[LDA] CaZn2 [Imma]: density of states N(E) averaged over approximately E_F ± 0.2 eV = 0.498 states/eV per atom
[PBE] KLaHf2O6 [I-42m] (remark: doubtful): effective mass of electrons = 2.27 m0